Relaxed structures from a DFT study of these cases:
- tetrakis(dimethylamido)hafnium adsorbed on a full inhibitor layer of butyltrihydroxysilane (bound by Si(nBu)(OH)3 → SiC4H11O3* + ½ H2; 5.1 per nm²) on bare Ru(0001)
- the reaction [C4H11O3Si]H* + Hf(NMe2)4 → [C4H11O3Si]Hf(NMe2)3* + HNMe2 (Hf(NMe2)4 = tetrakis(dimethylamido)hafnium) at a full inhibitor layer of butyltrihydroxysilane (bound by Si(nBu)(OH)3 → SiC4H11O3* + ½ H2; 5.1 per nm²) on bare Ru(0001)
- the reaction Hf(NMe2)4 → C8H23HfN4* + H* (by C-H scission; Hf(NMe2)4 = tetrakis(dimethylamido)hafnium) at a full inhibitor layer of butyltrihydroxysilane (bound by Si(nBu)(OH)3 → SiC4H11O3* + ½ H2; 5.1 per nm²) on bare Ru(0001)
- the reaction Hf(NMe2)4 → Hf(NMe2)3* + NMe2* (Hf(NMe2)4 = tetrakis(dimethylamido)hafnium) at a full inhibitor layer of butyltrihydroxysilane (bound by Si(nBu)(OH)3 → SiC4H11O3* + ½ H2; 5.1 per nm²) on bare Ru(0001)
- tetrakis(dimethylamido)hafnium adsorbed on a full inhibitor layer of butyltrihydroxysilane (bound by Si(nBu)(OH)3 → SiC4H11O3* + ½ H2; 5.1 per nm²), less one molecule per cell, on bare Ru(0001)
- the reaction [C4H10O3Si]H* + Hf(NMe2)4 → [C4H10O3Si]Hf(NMe2)3* + HNMe2 (Hf(NMe2)4 = tetrakis(dimethylamido)hafnium) at a full inhibitor layer of butyltrihydroxysilane (bound by Si(nBu)(OH)3 → SiC4H11O3* + ½ H2; 5.1 per nm²), less one molecule per cell, on bare Ru(0001)
- the reaction Hf(NMe2)4 → C8H23HfN4* + H* (by C-H scission; Hf(NMe2)4 = tetrakis(dimethylamido)hafnium) at a full inhibitor layer of butyltrihydroxysilane (bound by Si(nBu)(OH)3 → SiC4H11O3* + ½ H2; 5.1 per nm²), less one molecule per cell, on bare Ru(0001)
- the reaction Hf(NMe2)4 → Hf(NMe2)3* + NMe2* (Hf(NMe2)4 = tetrakis(dimethylamido)hafnium) at a full inhibitor layer of butyltrihydroxysilane (bound by Si(nBu)(OH)3 → SiC4H11O3* + ½ H2; 5.1 per nm²), less one molecule per cell, on bare Ru(0001)

They can include metastable forms and reference structures, such as a clean host or a free molecule. Learned potentials proposed many of the starting structures, and made any amorphous part.

A slab (C36H101HfN4O21Ru100Si7), relaxed in r2SCAN+rVV10 with the first 50 atoms held:
270
Lattice="13.485 0 0 -6.7425 11.6784 0 0 0 35" pbc="T T F"
Ru 0 1.557 6
Ru 2.697 1.557 6
Ru 5.394 1.557 6
Ru 8.091 1.557 6
Ru 10.788 1.557 6
Ru -1.349 3.893 6
Ru 1.348 3.893 6
Ru 4.045 3.893 6
Ru 6.742 3.893 6
Ru 9.439 3.893 6
Ru -2.697 6.229 6
Ru 0 6.229 6
Ru 2.697 6.229 6
Ru 5.394 6.229 6
Ru 8.091 6.229 6
Ru -4.046 8.564 6
Ru -1.349 8.564 6
Ru 1.348 8.564 6
Ru 4.045 8.564 6
Ru 6.742 8.564 6
Ru -5.394 10.9 6
Ru -2.697 10.9 6
Ru 0 10.9 6
Ru 2.697 10.9 6
Ru 5.394 10.9 6
Ru 1.348 0.779 8.126
Ru 4.045 0.779 8.126
Ru 6.742 0.779 8.126
Ru 9.439 0.779 8.126
Ru 12.136 0.779 8.126
Ru 0 3.114 8.126
Ru 2.697 3.114 8.126
Ru 5.394 3.114 8.126
Ru 8.091 3.114 8.126
Ru 10.788 3.114 8.126
Ru -1.349 5.45 8.126
Ru 1.348 5.45 8.126
Ru 4.045 5.45 8.126
Ru 6.742 5.45 8.126
Ru 9.439 5.45 8.126
Ru -2.697 7.786 8.126
Ru 0 7.786 8.126
Ru 2.697 7.786 8.126
Ru 5.394 7.786 8.126
Ru 8.091 7.786 8.126
Ru -4.046 10.121 8.126
Ru -1.349 10.121 8.126
Ru 1.348 10.121 8.126
Ru 4.045 10.121 8.126
Ru 6.742 10.121 8.126
Ru 2.685 1.554 10.226
Ru 10.789 1.563 10.248
Ru 4.045 3.892 10.241
Ru 5.396 6.229 10.23
Ru 0.004 1.555 10.257
Ru 5.393 1.561 10.255
Ru 8.085 1.563 10.264
Ru -1.343 3.89 10.267
Ru 1.349 3.882 10.26
Ru 6.741 3.891 10.265
Ru 9.442 3.897 10.271
Ru -2.696 6.219 10.261
Ru -0.008 6.225 10.25
Ru 2.696 6.232 10.251
Ru 8.088 6.239 10.27
Ru -4.049 8.564 10.269
Ru -1.336 8.565 10.268
Ru 1.354 8.559 10.267
Ru 4.047 8.569 10.258
Ru 6.752 8.57 10.258
Ru -5.384 10.902 10.26
Ru -2.689 10.891 10.262
Ru 0.003 10.903 10.263
Ru 2.702 10.899 10.257
Ru 5.397 10.901 10.257
Ru 1.335 0.8 12.273
Ru 4.006 0.789 12.27
Ru 6.73 0.79 12.3
Ru 9.436 0.787 12.283
Ru 12.164 0.785 12.26
Ru 0.031 3.087 12.349
Ru 2.682 3.126 12.268
Ru 5.345 3.123 12.3
Ru 8.098 3.124 12.304
Ru 10.801 3.094 12.306
Ru -1.35 5.438 12.308
Ru 1.378 5.409 12.262
Ru 4.006 5.424 12.25
Ru 6.7 5.439 12.292
Ru 9.418 5.473 12.311
Ru 0.037 7.747 12.314
Ru -2.679 7.774 12.278
Ru 2.72 7.761 12.308
Ru 5.395 7.763 12.273
Ru 8.077 7.815 12.324
Ru -4.022 10.132 12.317
Ru -1.312 10.118 12.309
Ru 1.363 10.116 12.287
Ru 4.054 10.14 12.299
Ru 6.751 10.167 12.311
O 3.965 0.848 14.425
O -2.587 7.7 14.429
O 2.913 7.658 14.412
O 5.364 7.722 14.417
O -1.139 10.061 14.419
O 4.073 10.276 14.409
O 9.395 0.8 14.508
O 10.787 3.018 14.46
O 5.139 3.181 14.462
H 2.462 4.942 14.512
O 6.525 5.202 14.465
O -1.443 5.469 14.464
O 8.025 8 14.526
O 6.546 10.137 14.52
O 1.399 10.165 14.457
O 6.641 0.972 14.565
H 9.346 3.145 14.63
O -0.084 3.205 14.643
O 8.309 3.247 14.613
H 5.84 4.415 14.563
O 9.143 5.701 14.573
H -0.348 6.548 14.625
H -2.196 6.79 14.647
O 0.276 7.34 14.575
H 4.343 7.777 14.608
O -3.749 9.96 14.644
H 5.566 10.411 14.586
H 10.123 1.44 14.701
H 7.44 1.516 14.717
H 8.876 6.673 14.653
H -4.502 9.289 14.706
H 0.409 10.226 14.671
H 3.603 0.007 14.758
H 0.685 3.759 14.887
Si 5.226 1.705 15.074
Si -1.523 3.961 15.07
Si 6.61 8.565 15.07
Si -2.307 9.193 15.067
Si 2.752 10.896 15.054
Si 7.934 4.756 15.16
O 1.852 5.278 15.208
Si 1.754 6.946 15.25
H 2.838 1.542 16.66
C 4.988 1.553 16.906
C -1.666 4.032 16.921
H 5.812 5.838 16.863
C 6.458 8.594 16.926
C -2.144 9.056 16.909
C 2.744 10.891 16.908
C 7.755 4.893 17.006
C 1.763 7.44 17.042
H 3.479 3.096 17.123
H 1.38 8.465 17.107
H -1.086 8.864 17.132
H 0.607 10.562 17.062
H 5.114 0.491 17.154
H 5.726 4.14 17.212
H -2.474 4.732 17.178
H -2.732 6.997 17.173
H 5.405 8.412 17.174
H 3.103 9.909 17.238
H 6.326 10.728 17.234
H 7.825 0.539 17.33
C 3.582 2.02 17.309
H 12.346 1.968 17.311
H 10.619 2.277 17.332
H -0.748 4.488 17.308
H 8.33 5.771 17.327
H 7.008 7.742 17.345
H -4.063 8.126 17.315
H -5.523 10.116 17.281
H 3.491 11.611 17.266
H 2.81 7.489 17.369
H -2.368 10.036 17.351
H 5.758 2.079 17.482
H 8.225 4.039 17.511
C 6.291 5.047 17.451
C 1.378 11.182 17.539
C 11.589 2.697 17.631
C -3.005 7.982 17.574
C 6.935 9.889 17.595
H -0.078 6.501 17.672
H 1.349 5.508 17.908
C 0.973 6.535 17.988
H 1.095 1.523 18.415
H 4.207 6.327 18.733
C 3.223 1.716 18.758
H 1.597 3.145 18.889
C 6.139 5.373 18.93
H 3.386 0.648 18.953
C 1.345 10.934 19.045
C 1.776 2.08 19.066
C 11.636 2.839 19.149
H 6.69 6.297 19.141
C -2.849 7.972 19.089
C 6.871 9.842 19.122
H 4.115 4.629 19.198
H 1.79 9.954 19.25
H -0.687 10.2 19.207
H 4.749 10.291 19.214
C 4.685 5.552 19.34
H -1.783 7.899 19.333
H 6.195 0.264 19.4
H 3.905 2.257 19.425
H -0.912 3.333 19.426
H -3.258 5.866 19.392
C 1.028 6.978 19.446
H 5.12 8.583 19.446
H 10.832 3.514 19.468
H 6.611 4.592 19.541
H 8.809 6.899 19.547
H 0.587 7.978 19.533
H -3.186 8.936 19.489
H 7.547 9.059 19.489
H -6.229 10.787 19.52
H 1.987 11.666 19.544
H 12.347 0.849 19.607
H 10.591 1 19.626
C -0.061 10.99 19.627
C 5.465 9.597 19.662
C -3.606 6.837 19.759
H 2.076 7.082 19.752
C 11.523 1.512 19.88
H 1.505 1.862 20.101
H 8.335 2.709 20.086
H -0.732 5.874 20.079
H 0.788 5.029 20.362
H 4.599 5.839 20.391
C 0.31 6.012 20.379
H 5.425 9.733 20.744
H -0.054 10.869 20.713
H 6.925 1.903 20.794
H -3.479 6.85 20.843
H 11.544 1.641 20.965
C 7.9 2.336 21.029
H 2.756 3.669 21.126
H 8.555 1.525 21.384
H 7.514 6.312 21.428
H 0.315 6.366 21.412
H 6.258 7.556 21.417
H 4.027 1.406 21.528
H 9.505 4.449 21.451
N 7.762 3.383 22.009
C 3.124 3.932 22.127
C 6.88 6.926 22.07
H 3.219 5.019 22.167
C 9.031 4 22.336
N 4.391 3.304 22.42
C 4.298 1.858 22.494
H 7.533 7.602 22.645
H 5.26 1.422 22.794
H 9.745 3.282 22.767
H 2.347 3.63 22.847
N 6.076 6.091 22.933
Hf 6.159 4.062 23.057
H 8.896 4.808 23.069
H 3.551 1.532 23.234
H 4.559 7.519 23.302
C 5.266 6.871 23.844
H 4.682 6.22 24.502
H 5.88 7.522 24.486
N 6.283 3.523 25.028
H 8.381 3.401 25.107
H 4.202 3.503 25.308
C 7.51 3.307 25.762
C 5.124 3.371 25.881
H 7.545 2.303 26.211
H 5.087 2.373 26.343
H 7.631 4.032 26.583
H 5.118 4.106 26.702

A slab (C36H101HfN4O21Ru100Si7), relaxed in r2SCAN+rVV10 with the first 50 atoms held:
270
Lattice="13.485 0 0 -6.7425 11.6784 0 0 0 35" pbc="T T F"
Ru 0 1.557 6
Ru 2.697 1.557 6
Ru 5.394 1.557 6
Ru 8.091 1.557 6
Ru 10.788 1.557 6
Ru -1.349 3.893 6
Ru 1.348 3.893 6
Ru 4.045 3.893 6
Ru 6.742 3.893 6
Ru 9.439 3.893 6
Ru -2.697 6.229 6
Ru 0 6.229 6
Ru 2.697 6.229 6
Ru 5.394 6.229 6
Ru 8.091 6.229 6
Ru -4.046 8.564 6
Ru -1.349 8.564 6
Ru 1.348 8.564 6
Ru 4.045 8.564 6
Ru 6.742 8.564 6
Ru -5.394 10.9 6
Ru -2.697 10.9 6
Ru 0 10.9 6
Ru 2.697 10.9 6
Ru 5.394 10.9 6
Ru 1.348 0.779 8.126
Ru 4.045 0.779 8.126
Ru 6.742 0.779 8.126
Ru 9.439 0.779 8.126
Ru 12.136 0.779 8.126
Ru 0 3.114 8.126
Ru 2.697 3.114 8.126
Ru 5.394 3.114 8.126
Ru 8.091 3.114 8.126
Ru 10.788 3.114 8.126
Ru -1.349 5.45 8.126
Ru 1.348 5.45 8.126
Ru 4.045 5.45 8.126
Ru 6.742 5.45 8.126
Ru 9.439 5.45 8.126
Ru -2.697 7.786 8.126
Ru 0 7.786 8.126
Ru 2.697 7.786 8.126
Ru 5.394 7.786 8.126
Ru 8.091 7.786 8.126
Ru -4.046 10.121 8.126
Ru -1.349 10.121 8.126
Ru 1.348 10.121 8.126
Ru 4.045 10.121 8.126
Ru 6.742 10.121 8.126
Ru 2.688 1.554 10.226
Ru 4.045 3.894 10.236
Ru 5.398 6.224 10.233
Ru 0.003 1.552 10.252
Ru 5.395 1.562 10.258
Ru 8.085 1.563 10.27
Ru 10.788 1.561 10.251
Ru -1.346 3.89 10.266
Ru 1.348 3.882 10.258
Ru 6.744 3.892 10.273
Ru 9.442 3.894 10.271
Ru -2.694 6.22 10.26
Ru -0.003 6.219 10.265
Ru 2.698 6.232 10.252
Ru 8.085 6.237 10.268
Ru -4.049 8.565 10.268
Ru -1.338 8.565 10.265
Ru 1.352 8.56 10.264
Ru 4.047 8.57 10.255
Ru 6.751 8.571 10.256
Ru -5.384 10.901 10.26
Ru -2.689 10.892 10.262
Ru 0.002 10.906 10.262
Ru 2.702 10.901 10.257
Ru 5.398 10.901 10.257
Ru 4.03 5.424 12.242
Ru 1.335 0.797 12.27
Ru 4.008 0.79 12.272
Ru 6.729 0.79 12.307
Ru 9.437 0.785 12.292
Ru 12.164 0.782 12.26
Ru 0.025 3.074 12.326
Ru 2.693 3.11 12.257
Ru 5.346 3.13 12.308
Ru 8.1 3.122 12.312
Ru 10.8 3.093 12.311
Ru -1.356 5.439 12.31
Ru 1.388 5.41 12.289
Ru 6.702 5.44 12.313
Ru 9.419 5.475 12.296
Ru -2.682 7.776 12.28
Ru 0.026 7.755 12.305
Ru 2.721 7.773 12.303
Ru 5.39 7.761 12.266
Ru 8.074 7.816 12.315
Ru -4.023 10.134 12.316
Ru -1.316 10.119 12.303
Ru 1.36 10.117 12.282
Ru 4.054 10.139 12.297
Ru 6.752 10.167 12.315
O 3.969 0.851 14.429
O 2.876 7.701 14.432
O 5.342 7.706 14.406
O -1.15 10.07 14.404
O 1.379 10.161 14.445
O 4.071 10.258 14.403
O 10.805 3.018 14.48
O 5.146 3.189 14.467
H 2.59 4.94 14.509
O -1.422 5.462 14.482
O 9.169 5.719 14.486
O -2.608 7.717 14.454
O 8.022 7.98 14.506
O 6.546 10.112 14.55
O 9.392 0.776 14.552
O 6.628 0.969 14.602
H 9.366 3.119 14.643
O -0.064 3.174 14.571
O 8.332 3.239 14.629
H 5.885 4.396 14.633
O 6.557 5.197 14.594
H -0.43 6.594 14.606
H 8.873 6.687 14.577
O 0.189 7.403 14.559
H 4.338 7.793 14.61
O -3.755 9.976 14.646
H 5.568 10.386 14.604
H 10.134 1.398 14.738
O 1.701 5.298 14.704
H -2.237 6.814 14.686
H -4.508 9.313 14.712
H 0.386 10.225 14.655
H 3.591 0.018 14.763
H 7.433 1.504 14.755
H 0.706 3.747 14.757
Si 5.216 1.717 15.093
Si -1.48 3.942 15.059
Si 1.671 6.939 15.133
Si 6.605 8.525 15.056
Si -2.312 9.214 15.08
Si 2.744 10.857 15.053
Si 8.019 4.763 15.168
H 2.644 2.702 15.63
H 0.848 1.252 16.484
H 2.377 0.416 16.69
C 2.536 2.591 16.717
C 4.957 1.679 16.933
C -1.472 3.93 16.925
C 6.481 8.478 16.907
C -2.093 9.149 16.928
C 2.725 10.732 16.903
C 1.803 1.289 17.013
H 1.92 3.436 17.048
C 8.278 4.986 16.989
C 1.673 7.016 16.986
H 0.568 10.988 16.97
H 11.881 1.769 17.099
H 9.361 4.854 17.123
H -1.279 7.15 17.074
H -1.151 9.67 17.137
H 2.853 9.666 17.134
H 4.657 0.663 17.22
H 4.305 3.712 17.177
H -0.429 4.053 17.248
H 3.374 5.704 17.22
H 8.104 6.054 17.183
H 6.272 7.448 17.226
H 5.601 9.068 17.193
H 10.357 2.601 17.33
H -1.999 4.809 17.311
H 0.915 6.309 17.35
H 3.781 7.403 17.265
H 1.336 8.008 17.312
H 8.599 8.416 17.265
H -5.552 10.035 17.273
H 3.608 11.231 17.319
C 3.908 2.712 17.385
H -2.99 7.236 17.431
H -2.877 9.748 17.41
H 5.9 1.858 17.459
H 8.209 0.679 17.571
C 11.432 2.661 17.556
C 3.032 6.676 17.601
C -2.038 7.763 17.575
C 7.739 9.006 17.6
C 1.448 11.26 17.568
H 7.735 3.085 17.86
C 7.549 4.152 18.038
H 6.465 4.295 17.959
H 1.614 1.179 18.086
H 3.777 2.65 18.472
H 1.227 9.652 18.969
C 1.247 10.749 18.991
C 11.631 2.603 19.068
C 3.018 6.63 19.124
C -1.722 7.846 19.064
C 7.675 8.97 19.125
H -0.909 10.982 19.055
H -0.757 8.351 19.192
H 11.205 0.489 19.32
H -0.781 2.528 19.281
H -0.935 5.84 19.306
C 8.015 4.51 19.446
H 4.632 5.207 19.351
H 5.155 6.891 19.4
H 5.615 9.618 19.408
H 6.793 10.933 19.364
H 9.806 1.54 19.543
H 11.303 3.552 19.506
H 9.099 4.353 19.501
H 2.235 5.936 19.453
H 2.735 7.616 19.511
H 7.478 7.942 19.453
H -2.467 8.493 19.541
H -4.824 9.235 19.523
H 7.856 5.584 19.606
H 2.117 11.018 19.601
C -0.028 11.274 19.633
H 6.721 0.688 19.68
C 10.882 1.452 19.723
H -2.656 5.986 19.664
C 4.36 6.205 19.706
C 6.626 9.908 19.708
H -3.308 11.631 19.696
C -1.69 6.491 19.754
H 4.819 1.97 20.356
H 7.492 2.644 20.419
C 7.324 3.718 20.542
H 6.246 3.888 20.525
H 2.051 0.638 20.563
C 2.963 0.033 20.691
H -0.16 10.906 20.652
H 11.038 1.427 20.804
H 4.343 6.178 20.797
H -1.459 6.584 20.817
H 6.654 9.914 20.8
H -4.09 10.711 21
H 3.375 2.612 21.162
C 4.249 1.953 21.297
H 7.691 3.997 21.532
N 3.852 0.614 21.668
H -1.956 9.159 21.797
H -3.535 8.376 21.94
H 8.078 0.55 22.037
H 4.877 2.407 22.072
H 1.25 9.76 22.389
C -2.65 8.693 22.515
H 6.928 1.57 22.912
H -2.156 7.785 22.891
C 7.522 0.653 22.983
N -0.063 11.184 23.25
C 0.713 9.967 23.33
Hf -2.095 11.409 23.331
H 0.07 9.11 23.545
N -2.983 9.612 23.583
H 8.263 0.805 23.783
H 2.419 1.619 24.064
H -4.833 8.729 24.092
H 1.471 10.022 24.125
C -3.883 9.037 24.554
N 4.244 0.979 24.885
C 3.047 1.794 24.941
H 3.289 2.867 24.973
H -3.451 8.144 25.029
H -4.106 9.762 25.337
H 2.446 1.572 25.836
H 6.026 0.636 25.941
C 5.115 1.234 26.015
H 5.409 2.293 26.068
H 4.625 0.987 26.968

A slab (C36H101HfN4O21Ru100Si7), relaxed in r2SCAN+rVV10 with the first 50 atoms held:
270
Lattice="13.485 0 0 -6.7425 11.6784 0 0 0 35" pbc="T T F"
Ru 0 1.557 6
Ru 2.697 1.557 6
Ru 5.394 1.557 6
Ru 8.091 1.557 6
Ru 10.788 1.557 6
Ru -1.349 3.893 6
Ru 1.348 3.893 6
Ru 4.045 3.893 6
Ru 6.742 3.893 6
Ru 9.439 3.893 6
Ru -2.697 6.229 6
Ru 0 6.229 6
Ru 2.697 6.229 6
Ru 5.394 6.229 6
Ru 8.091 6.229 6
Ru -4.046 8.564 6
Ru -1.349 8.564 6
Ru 1.348 8.564 6
Ru 4.045 8.564 6
Ru 6.742 8.564 6
Ru -5.394 10.9 6
Ru -2.697 10.9 6
Ru 0 10.9 6
Ru 2.697 10.9 6
Ru 5.394 10.9 6
Ru 1.348 0.779 8.126
Ru 4.045 0.779 8.126
Ru 6.742 0.779 8.126
Ru 9.439 0.779 8.126
Ru 12.136 0.779 8.126
Ru 0 3.114 8.126
Ru 2.697 3.114 8.126
Ru 5.394 3.114 8.126
Ru 8.091 3.114 8.126
Ru 10.788 3.114 8.126
Ru -1.349 5.45 8.126
Ru 1.348 5.45 8.126
Ru 4.045 5.45 8.126
Ru 6.742 5.45 8.126
Ru 9.439 5.45 8.126
Ru -2.697 7.786 8.126
Ru 0 7.786 8.126
Ru 2.697 7.786 8.126
Ru 5.394 7.786 8.126
Ru 8.091 7.786 8.126
Ru -4.046 10.121 8.126
Ru -1.349 10.121 8.126
Ru 1.348 10.121 8.126
Ru 4.045 10.121 8.126
Ru 6.742 10.121 8.126
Ru 2.696 1.552 10.247
Ru 5.39 1.559 10.246
Ru 8.082 1.557 10.242
Ru 10.79 1.563 10.245
Ru 4.041 3.891 10.241
Ru 6.738 3.901 10.246
Ru 5.393 6.226 10.247
Ru 0.001 10.9 10.247
Ru 5.398 10.902 10.25
Ru 0.008 1.561 10.26
Ru -1.342 3.893 10.266
Ru 1.346 3.885 10.265
Ru 9.44 3.891 10.259
Ru -2.697 6.22 10.262
Ru 0.005 6.22 10.277
Ru 2.694 6.23 10.26
Ru 8.081 6.226 10.265
Ru -4.046 8.567 10.262
Ru -1.338 8.565 10.269
Ru 1.35 8.562 10.27
Ru 4.046 8.571 10.255
Ru 6.748 8.567 10.256
Ru -5.383 10.906 10.262
Ru -2.691 10.897 10.256
Ru 2.699 10.902 10.252
Ru 1.359 0.787 12.287
Ru 4.066 0.804 12.284
Ru 6.698 0.801 12.259
Ru 9.42 0.801 12.28
Ru 12.167 0.783 12.258
Ru 0.014 3.091 12.339
Ru 2.733 3.071 12.292
Ru 5.369 3.084 12.273
Ru 8.051 3.095 12.287
Ru 10.789 3.095 12.298
Ru 1.406 5.418 12.324
Ru 4.045 5.416 12.256
Ru 6.683 5.422 12.321
Ru 9.41 5.444 12.305
Ru -1.363 5.451 12.308
Ru -2.685 7.777 12.279
Ru 0.029 7.768 12.324
Ru 2.721 7.789 12.303
Ru 5.389 7.766 12.286
Ru 8.076 7.793 12.295
Ru -4.018 10.145 12.32
Ru 1.355 10.143 12.29
Ru -1.318 10.151 12.317
Ru 4.05 10.155 12.279
Ru 6.751 10.155 12.3
O 4.081 10.393 14.342
O 10.802 2.985 14.385
O 6.459 5.226 14.421
O -1.472 5.512 14.442
O -2.596 7.742 14.429
O 2.869 7.796 14.398
O 8.026 7.891 14.403
O -1.18 10.14 14.422
H 2.646 2.769 14.49
O 7.935 3.103 14.476
O 9.116 5.498 14.52
O 5.343 7.735 14.485
O -3.85 9.897 14.518
O 6.546 10.077 14.485
O 1.385 10.317 14.474
H 5.561 10.345 14.547
O 9.415 0.932 14.565
H 10.165 1.637 14.643
O -0.117 3.316 14.577
O 1.716 5.383 14.638
H 8.888 6.467 14.612
O 0.21 7.466 14.646
H -4.511 9.133 14.563
H 1.941 0.569 14.732
H 0.602 3.969 14.704
H -0.407 6.671 14.677
H -2.21 6.835 14.657
H 4.337 7.865 14.653
H 0.399 10.314 14.703
H 8.479 2.365 14.811
H 2.623 5.022 14.853
Si -1.6 3.99 15.024
Si 6.679 8.508 15.044
Si -2.379 9.278 15.037
Si 2.777 11.008 15.043
Si 7.786 4.637 15.087
H 5.657 2.297 15.177
H 4.955 5 15.203
Si 1.718 6.996 15.159
H 3.485 0.491 15.538
C 2.49 0.944 15.616
C 2.589 2.457 15.558
O 4.098 4.772 15.659
H 1.668 2.898 15.941
H 13.309 0.137 15.954
O 5.446 2.501 16.102
Si 4.014 3.281 16.389
H 0.07 1.773 16.54
C 0.261 0.725 16.763
C 1.754 0.456 16.858
C -1.875 4.104 16.861
C 7.018 8.6 16.862
C -2.313 9.212 16.891
H 7.961 9.167 16.867
H 3.591 9.882 16.938
C 2.974 10.784 16.868
C 7.858 4.708 16.955
H -2.539 4.968 16.992
C 2.045 7.032 16.991
H -4.816 11.063 16.99
H 10.088 2.574 17.073
H 6.102 5.983 17.059
H 2.849 6.293 17.12
H -3.659 7.514 17.084
H 8.702 5.37 17.192
H 7.291 7.609 17.229
H 2.517 7.997 17.206
H -1.295 9.468 17.211
H -1.964 7.121 17.275
H 1.072 9.853 17.307
H -2.953 10.014 17.279
H 3.606 11.591 17.259
H 8.148 3.727 17.35
H -0.94 4.385 17.359
H 5.697 10.219 17.39
H 6.014 0.28 17.476
H 11.691 2.046 17.511
C -2.719 7.877 17.52
C 11.008 2.896 17.58
H -0.249 0.479 17.698
H 2.152 0.96 17.749
C 6.6 5.22 17.666
H 0.361 5.883 17.747
C 1.745 10.601 17.747
H 5.862 4.426 17.755
C 6.045 9.277 17.818
H 1.174 11.529 17.772
H 5.151 8.659 17.944
H 4.388 0.627 18.016
O 3.817 3.34 17.984
C 0.947 6.766 18.025
H 0.237 7.602 18.037
H 6.035 2.448 18.136
H 1.415 3.58 18.077
C 5.426 0.551 18.353
H 0.133 2.47 18.613
N 5.861 1.839 18.932
C 0.862 3.219 18.945
H 7.608 6.578 18.996
H 5.093 7.049 18.984
C -2.867 7.979 19.032
H 7.494 10.278 19.032
C 10.707 3.177 19.052
H 9.789 3.769 19.129
C 6.848 5.791 19.057
H 2.744 9.263 19.067
H -1.257 11.45 19.108
H 7.866 1.162 19.201
C 6.677 9.561 19.177
C 2.126 10.162 19.158
H 9.621 6.081 19.34
H -3.733 8.611 19.26
H 9.932 1.19 19.409
H 0.28 4.057 19.35
H 2.142 5.652 19.419
C 1.531 6.562 19.425
H -1.995 8.509 19.435
H -1.984 3.805 19.466
H -2.118 6.017 19.511
H 2.227 7.38 19.635
H 7.142 8.647 19.56
H 0.209 9.249 19.582
H 2.781 10.911 19.61
H -4.01 11.423 19.561
C 7.093 1.733 19.717
H 7.277 5.019 19.709
C 5.571 6.349 19.669
C -2.998 6.628 19.712
H 5.193 10.999 19.814
C 10.602 1.91 19.882
Hf 3.806 2.588 19.921
N 1.757 2.676 19.936
H 7.484 2.733 19.907
H 4.855 5.552 19.871
H 11.58 1.435 19.972
C 0.948 9.882 20.078
C 5.69 10.104 20.196
H 4.912 9.369 20.419
H 0.442 10.797 20.382
H -0.095 5.572 20.493
C 0.496 6.488 20.542
H -0.202 7.324 20.496
H -2.855 10.43 20.463
C -3.541 11.288 20.54
H 5.764 6.879 20.605
H 6.883 1.248 20.671
H 0.354 1.271 20.681
H -3.101 6.724 20.795
H 10.232 2.102 20.892
N 3.876 0.808 20.973
C 0.983 2.109 21.025
H 1.266 9.367 20.987
H 6.181 10.371 21.134
H -4.339 10.992 21.244
N 4.245 3.894 21.424
H 0.303 2.859 21.461
H 0.974 6.513 21.523
H 6.268 3.32 21.577
H 2.3 4.618 21.691
H 1.636 1.74 21.817
H 3.568 5.834 21.942
C 5.55 3.999 22.039
H 5.962 5.016 21.965
C 3.303 4.774 22.084
H -1.503 11.454 22.229
C 4.493 0.589 22.262
H 4.99 1.49 22.623
H 3.749 0.296 23.022
H 5.505 3.748 23.11
H 3.284 4.588 23.169
